Simulation summary

formula, symmetry, theory, remark, MAE (positive for easy axis) [meV/atom], MAE per unit volume (positive for easy-axis anisotropy) [MJ/m³], expt.
CoPd3, "R-3m, No. 166", PBEsol, doubtful, 0.213, 2.498, "Co0.25Pd0.75 (alloy, Fm-3m): magnetic anisotropy constant = 0.07 MJ/m³ (perpendicular film anisotropy Ku = MsHk/2, 50 nm sputtered film on MgO seed, nominal composition, approximate)"
Co2Pd2Cu, "I4mm, No. 107", LDA, doubtful, -0.079, -1.059, -